Computed values

a bilayer of α-In2Se3 (fourfold side up) on α-In2Se3 (fourfold side down) sliding from AbBcA BaCcB to AbBcA CbAaC stacking, at -4% biaxial strain, sites lettered from the bottom, anions in capitals
functional: HSE06-D3(BJ) on r²SCAN+rVV10 geometries
remark: not checked against measurements; a layer's own planes slip at some shifts, so it may keep its form only by symmetry
change in the electrostatic potential step (vacuum above minus below): -22.9 mV
switchable 2D polarization (half the magnitude of the change in the vertical dipole per area): 0.101 pC/m